* Cr5Ir (P4/mmm, No. 123), under 2 GPa: PBEsol (remark: doubtful) net moment 0.10 μB per atom
* D019 Fe3Ga, +1.5% (0001) biaxial strain: PBEsol net moment 1.61 μB per atom